Computed values

Task: estimate the DFT (PBEsol) result for a NaCl-type indium(III) phosphide(001) slab (8.2 Å thin film).
Answer: surface energy per unit area 0.5 J m⁻²
In the lab, InP (F-43m) shows a surface energy of 0.86 J/m² ((110) face, fracture surface energy).

Task: estimate the DFT (PBEsol) result for a rock-salt lithium fluoride(110) slab (15.6 Å thin film).
Answer: surface energy per unit area 0.8 J m⁻²
Measurements on LiF (Fm-3m) find a surface energy of 0.34 J/m² (single crystal).

Q: What does DFT-LDA give for the (010) facet of thenardite (anhydrous sodium sulfate) (Fddd) (9.5 Å thin film)?
A: The surface energy per unit area is 0.5 J m⁻².

Q: What does rSCAN give for a beta-cristobalite silicon dioxide(110) slab (I-42d) (8.8 Å thin film) (remark: doubtful: it includes the strain energy of another functional's geometry)?
A: The surface energy per unit area is 2.2 J m⁻².
Experiment gives SiO2 (amorphous) a mean surface energy of 0.259 J/m² (296 K, surface enthalpy, dried precipitated silica gel, heat of solution calorimetry).

Task: estimate the DFT-LDA result for an ordered W0.5Mo0.5Si2(100) slab (C2/m) (11.7 Å thin film).
Answer: surface energy per unit area 2.8 J m⁻²

Task: estimate the DFT (PBE) result for a Fe3Co2Pt(100) slab (P2/m) (12.6 Å thin film).
Answer: surface energy per unit area 1.8 J m⁻²

Q: What does DFT (PBEsol) give for an ordered W0.25Mo0.75(0001) slab (R-3m) (3.6 Å thin film)?
A: The surface energy per unit area is 3.5 J m⁻².

Task: estimate the DFT (PBE) result for the (110) facet of NaS2 (sodium tetrasulfide) (I-42d) (6.9 Å thin film).
Answer: surface energy per unit area 0.2 J m⁻²

Task: estimate the r2SCAN+rVV10 result for the (010) surface of Pb3S2Se (Immm) (6.0 Å film).
Answer: surface energy per unit area 0.3 J m⁻²

Task: estimate the revPBE result for an ordered AgCl0.5Br0.5(11-20) slab (R-3m) (8.1 Å thin film) (remark: doubtful: it includes the strain energy of another functional's geometry).
Answer: surface energy per unit area 0.1 J m⁻²

Q: What does DFT (PBE) give for the (0001) facet of Rh2O3 (rhodium sesquioxide) (R-3c) (9.3 Å thin film)?
A: The surface energy per unit area is 1.2 J m⁻².

Task: estimate the DFT-LDA result for an ordered Zr0.5Ti0.5Si(010) slab (Pmc21) (15.3 Å thin film).
Answer: surface energy per unit area 2.6 J m⁻²

Q: What does PBE+D4 give for a Sr4As2O(100) slab (I4/mmm) (12.2 Å thin film) (remark: doubtful: it includes the strain energy of another functional's geometry)?
A: The surface energy per unit area is 0.8 J m⁻².

Q: What does SevenNet-l3i5 (machine-learned potential) give for the (100) surface of W2MoSi6 (C2/m) (5.9 Å film)?
A: The surface energy per unit area is 2.3 J m⁻².

Task: estimate the r2SCAN+SOC result for an ordered Hg0.5Zn0.5S(10-10) slab (P63mc) (6.8 Å thin film) (remark: doubtful: it includes the strain energy of another functional's geometry).
Answer: surface energy per unit area 0.3 J m⁻²

Task: estimate the PET-OMAD-S (machine-learned potential) result for the (010) surface of Ti3MoN2 (Imm2) (8.3 Å film).
Answer: surface energy per unit area 2.0 J m⁻²